Calculated properties

* orthorhombic Zr₃S (zirconium sulfide) (No. 63), substitutional phosphorus impurity at the sulfur site (P_S), 1 out of 6: HSE06 density of states within about 0.4 eV of the Fermi level 0.452 states/eV per atom
* rhombohedral Ba-Mg-Ag-Ga compound BaMgAgGa (No. 160), neutral antisite magnesium on the silver sublattice (Mg_Ag), 32 atoms per supercell: r2SCAN density of states within about 0.4 eV of the Fermi level 0.595 states/eV per atom
* TiPtTe4 (P-3m1), neutral Ti vacancy, 24-atom cell: mBEEF density of states within about 0.4 eV of the Fermi level 0.408 states/eV per atom
* tetragonal Hf-Mo-Ga compound HfMoGa₆ (No. 123), neutral molybdenum vacancy (V_Mo), 32 atoms per supercell: r2SCAN (remark: doubtful: the average over energy may be far from the value at the Fermi level itself, and can even change the other way) density of states within about 0.4 eV of the Fermi level 0.271 states/eV per atom